sX-LDA gives a 2D form of rhombohedral Sn<sub>3</sub>TeSe<sub>8</sub> (space group R-3m) (N = 2 layers) (remark: doubtful: this k-mesh is coarse for a metal) an E<sub>vac</sub> − E<sub>CBM</sub> of 5.69 eV.
HSEsol predicts that the orthorhombic CaHfS<sub>3</sub> (1 0 0) surface (space group Pnma) (10.4 Å thick film) has a VBM depth below vacuum of 6.74 eV.
DFT (r2SCAN) predicts that orthorhombic CrCoP (space group Pnma) has a total magnetic moment per atom of 1.15 μB per atom.
MACE-MPA-0 (machine-learned potential) gives orthorhombic Bi<sub>2</sub>SbTe<sub>4</sub> (space group Imma) an E<sub>form</sub> of -0.19 eV atom⁻¹.